Computed values

ZnCd5Te6 (Pm), neutral cadmium vacancy (site 4 of 5), 24-atom cell, chemical potentials of the pure elements by r2SCAN+SOC (remark: doubtful: it includes the strain energy of another functional's geometry) → formation energy 2.63 eV
BiSrLi (P4/nmm) by PBEsol → bulk modulus 32 GPa
InKCs2Br4 (I4/mmm) by PET-OMAD-S (machine-learned potential) → bulk modulus 15 GPa
In3Te4 (R-3m), germanium-for-indium substitution (site 1 of 2), 1 out of 12 by SG4 → density of states within about 0.4 eV of the Fermi level 0.253 states/eV per atom
Al8RuFe3Ti4 (P-43m) by MACE-MPA-0+D3(BJ) (machine-learned potential) → formation energy -0.39 eV per atom
InAlSe2 (P-1) by HSE06 → calculated band gap 0.92 eV
SnNbHf2S8 (P2/m), 2D form, 1L by r2SCAN+D3(BJ) → calculated band gap 0.00 eV
Al4CO4 (Cmc21), Pb substituting for Al (site 3 of 3), 12.5% Pb by r2SCAN+rVV10 → net spin moment of the cell 1 μB, largest spin moment on one atom 0.376 μB
NbTa2C3(10-10) (P-3m1), slab thickness = 5.4 Å by r2SCAN → work function 4.23 eV
Cd5STeSe3 (Pm) by PET-OMat-S (machine-learned potential) → bulk modulus 43 GPa
SnSO (P213) by LDA → energy of mixing from SnO2 and SnS2 in the Pa-3 structure 73.57 meV/atom
Na6H2ClF3 (Cm) by PBEsol → calculated band gap 3.36 eV
TaKO3 (Pm-3m), cadmium-for-potassium substitution, 1 out of 8 by vdW-DF3-opt2 → calculated widest gap near the Fermi level 2.325 eV, calculated gap between filled and empty levels 0.000 eV; vs expt.: undoped TaKO3 (perovskite, Pm-3m): band gap 3.5 eV
PbSnIr2 (Amm2) by r2SCAN → density of states within about 0.4 eV of the Fermi level 0.438 states/eV per atom, energy of mixing from IrSn and IrPb in the P63/mmc structure 5.070 meV/atom
PbSnSSe (Cm), P substituting for S (site 1 of 2), 1 in 9 by r2SCAN+rVV10 → calculated gap between filled and empty levels 0.000 eV
sodalite-type Al6Ca4O13, copper-for-calcium substitution, 1 out of 8 by r2SCAN → substitution energy 6.75 eV